Calculated properties

PBE+rVV10L run on TaNbO5 [P1] (remark: doubtful: it includes the strain energy of another functional's geometry) finished: energy of mixing ΔE_mix (reference states: Ta2O5 and Nb2O5, both in space group Cm) = 4.673 meV/atom